| Crystal | Space group | System | Method | Sulfur Bader net charge at a total defect charge of +1 [e] |
|---|---|---|---|---|
| Al4Sb3As | P-43m | S(Sb), ordered alloy | r2SCAN+rVV10 | -1.66 |